C2 Nb1 Sb1, two-dimensional crystal by SevenNet-l3i5 (machine-learned potential) -> average in-plane Young's modulus of the sheet 110.8 N/m
F8 Li6 Mg1 (space group Fm-3m), +1% (110) biaxial strain by PBEsol -> average volume per atom 9 Å^3/atom